Computed values

optB88-vdW gives selenium-site arsenic (site 3 of 6) in trigonal NbWSSe3 in P3m1, No. 156 (16.7% As) a mean density of states in a window of roughly ±0.4 eV centred on E_F of 0.599 states/eV per atom.